formation of [Hf(C6H8N3O2)(OH)3(H2O)] from [Hf(OH)4(H2O)2] and C6H9N3O2 in aqueous solution with release of 2 H2O, ligand, in any protonation state: L-histidinate; LC-ωPBE-D3(BJ)/SMD//B3LYP-D4 with no outer waters (remark: not checked against measurements, and ωB97M-V/SMD's mean absolute error on binding constants is 9.3 log units); common logarithm of the reaction equilibrium constant at 25 °C 8.3